{"compound": "clean m-ZrO2(-111)", "system": "surface Zr atom (bonded to 6 O, and to N of the adsorbate; 1.2 Å below the adsorbate-free surface's top heavy atom) beside reacted Ta(NtBu)(NEt2)3 (split into C12H29N3Ta (on O and Zr) and C4H10N (on Zr)), coverage 0.56 per nm²", "method": "PBEsol ΔSCF on r2SCAN+rVV10 geometries", "remark": "its lab check passed, but had no case like this; other products may be lower; less sure for a transition metal in a compound", "Zr 3d5/2 binding energy shift relative to the substrate peak [eV]": -0.52}